First-principles data

Mg₇MnO₈(100) slab [Fm3̄m] by r2SCAN+U -> surface energy 1.02 J/m^2
zinc oxide (ZnO) [Cmcm], (011) facet by r2SCAN meta-GGA -> surface energy 1.06 J/m^2
LiSrCaAlO₄(100) slab [P2₁] by r2SCAN+rVV10 -> surface energy 0.90 J/m^2
Pd₈InB(101̄2) slab [P3m1] by DFT (PBEsol) -> surface energy 1.59 J/m^2
Ni₃Zr₈IrN₈Se₈(011̄2) slab [R3̄m] by r2SCAN meta-GGA -> surface energy 0.84 J/m^2
NaPtGa₂(0001) slab [R3̄m] by r2SCAN+rVV10 -> surface energy 0.19 J/m^2
Mg15BeSnSi15As24P8 [P1], (102) surface by r2SCAN meta-GGA -> surface energy 0.79 J/m^2
CoCu₄Ge(101̄) slab [P2₁/m] by r2SCAN meta-GGA -> surface energy 1.49 J/m^2
Zr3Ru2OsB3 [Amm2], (013) surface by r2SCAN meta-GGA -> surface energy 2.97 J/m^2
MgMo₉Zn₇Al₁₈Ge(2̄21) slab [P1] by r2SCAN meta-GGA -> surface energy 1.74 J/m^2
TiPd4Zn3 [I4/mmm], (112) surface by r2SCAN meta-GGA -> surface energy 1.70 J/m^2
Cu3Ta2O8 [P-1], (01-1) surface by r2SCAN+U+rVV10 -> surface energy 1.08 J/m^2
Na3IrAu2Sn3 [P-62m], (10-11) surface by r2SCAN meta-GGA -> surface energy 0.67 J/m^2
Hg2Cd3SeS4 [I-4m2], (100) surface by r2SCAN+rVV10 -> surface energy 0.47 J/m^2
Ti₂Fe₄GeSi(111) slab [P4/mmm], no spin by DFT (PBEsol) -> surface energy 3.14 J/m^2
Ag₂CdSiO₄(101) slab [Pc] by r2SCAN+rVV10 (remark: may be polar) -> surface energy 0.94 J/m^2